First-principles data

At the r2SCAN+rVV10 level, the point defect In_Ga in Y₅Ru₂Ga (Fmmm) (1 of 4 replaced) shows an energy of substitution of 0.00 eV.
At the GGA-PBEsol level, an ordered Bi₂Se₀.₅Te₂.₅(010) slab (C2/m) (thickness t = 6.5 Å) shows a work function φ of 4.24 eV.
At the r2SCAN+SOC level, Ni₅SbGe₂S₈ (P4̄2m) (middle one of the dopant pairs) shows an average DOS within approximately ±0.4 eV of the Fermi level of 0.716 states/eV per atom.
According to HSE06, Cd substituting for Mg (4-fold site) in Mg9Si5 (P63/m) (1 in 18) has an energy of substitution of 0.45 eV.
According to LDA, the (110) surface of Nb3Rh (Fm-3m) (9.0 Å film) has a work function φ of 4.76 eV.
At the r²SCAN level, the (11-20) surface of Al2B2P3Sb (R3m) (3.7 Å film) shows a γ_surf of 0.65 J/m^2.
According to DD-RSH-CAM, Cs₂ThBr₅I (I4mm) has a calculated widest gap in the density of states around E_F of 6.377 eV and a calculated HOMO-LUMO gap of 6.377 eV.
According to HSE06, the point defect Fᵢ[0] in SrCu₂B₂O₆ (I4/mcm) (44-atom host supercell) (remark: not the ground state; doubtful) has a calculated widest gap in the density of states around E_F of 1.612 eV.
At the r²SCAN level, the point defect V_Sr[0] in SrCa₂PbTe₄ (P2/m) (32-atom host supercell) shows a mean outward NN displacement Δr around the defect of 0.018 Å and a maximum atomic displacement in the host lattice of 0.129 Å.
At the r²SCAN level, the point defect N_O (next to 1 Cd, 3 Na and 2 Sn) in Na₂CdSnO₄ (P2/m) (1 of 16 replaced) shows a cell spin magnetic moment of 1 μB and a largest on-site spin moment of 0.639 μB.
According to r²SCAN, the point defect Co_Ni in weberite Na₂NiFeF₇ (1 of 4 replaced) (remark: not the ground state) has a cell spin magnetic moment of 29 μB and a largest on-site spin moment of 4.160 μB.
According to GGA-PBEsol, the point defect Snᵢ[0] in Co₅Ga₃Sn₂ (P2₁/m) (40-atom supercell, referenced to the pure elements) (remark: doubtful: it relaxed to a cell whose proportions differ from the given one's by over 8%) has a formation energy of 1.36 eV.
At the GGA-PBEsol level, a Zr₂Ti₃Ge₄(010) slab (P2₁/c) (thickness t = 13.8 Å) shows a γ_surf of 2.30 J/m^2.
According to mBEEF, ordered Rb₀.₅K₀.₅MgSb (P4mm) has a cell volume per atom of 33.3 Å³ per atom.
According to r2SCAN+rVV10, IrPtCo₆Ni₂ (Pm) has an enthalpy of formation of 0.05 eV atom⁻¹.
According to HSE06, a Pd₈Ga₂Ge(001) slab (Immm) (thickness t = 11.4 Å) has a calculated band-gap energy of 0.00 eV.
According to GGA-PBEsol, an YAuIn(101̄0) slab (P6̄2m) (thickness t = 19.8 Å) has an average DOS within approximately ±0.2 eV of the Fermi level of 0.583 states/eV per atom.
At the LDA level, the (010) surface of YHOSe (P21/m) (17.8 Å film) shows a conduction band minimum below the vacuum level of 2.78 eV.
According to HSE06, the point defect Ir_Yb[0] in C15 YbIr₂ (24-atom cell, Ir-rich growth conditions) (remark: doubtful: it includes the strain energy of another functional's geometry) has a formation energy of 2.14 eV.
According to WC, the (110) surface of FeNi5 (P4/mmm) (6.9 Å film) has a net magnetization of 1.00 Bohr magnetons per atom.
According to PET-MAD-S 1.6 (machine-learned potential), Ba₄Sr₃Ca₂ (C2/m) has an enthalpy of formation of 0.02 eV atom⁻¹.
At the GGA-PBEsol level, LaFeSnN (P4/nmm) shows a net magnetization of 0.53 Bohr magnetons per atom.
At the r²SCAN level, ordered PbSe₀.₁₂₅S₀.₁₂₅Te₀.₇₅ (P1̄) (remark: doubtful: the result may have an error that comes from the set-up or the analysis) shows a hole effective mass (harmonic mean over directions) of 0.134 m_e.
According to r²SCAN, RbNaSe (P4/nmm) has a cell length a of 4.873 Å and a c-axis lattice parameter of 7.833 Å.
According to vdW-DF-C09, a (001) film of LaAlGe₂ (≈7-Å-thick layer, indices in the ordered crystal's lattice basis) has a work function φ of 3.45 eV.
According to r²SCAN, the (11-20) surface of CsMnBiCl6 (P312) (13.7 Å film) has a γ_surf of 0.17 J/m^2.
According to HSE06, a Ti₄CuSi₄(010) slab (C2/m) (thickness t = 5.4 Å) has an average DOS within approximately ±0.2 eV of the Fermi level of 0.585 states/eV per atom.
At the r²SCAN level, CaY₂TiP₄ (P2/m) shows a cell length a of 6.695 Å, a lattice parameter b of 3.902 Å, a c-axis lattice parameter of 6.822 Å, a density of 3.840 g/cm³, an average nearest-neighbor distance of 2.688 Å and a mean bond length at the Ti site for 6-fold coordination of 2.634 Å.
At the HSE06 level, the point defect Sn_Sb in LiCu₂SbSe₄ (I4̄2m) (1 of 4 replaced) shows a calculated HOMO-LUMO gap of 0.000 eV.
According to SCAN+rVV10, TlHCl2 (P21/m) has a cell volume per atom of 24.5 Å³ per atom.
At the HSE06 level, the point defect V_Si[0] (site 5 of 6) in ordered Ge₀.₅Si₃Sn₀.₅C₃ (Cm) (28-atom supercell, referenced to the pure elements) (remark: doubtful: it includes the strain energy of another functional's geometry) shows a formation energy of 0.77 eV.
According to HSE06, HfTa₃C₂ (P6₃/mmc) has an average DOS within approximately ±0.4 eV of the Fermi level of 0.454 states/eV per atom.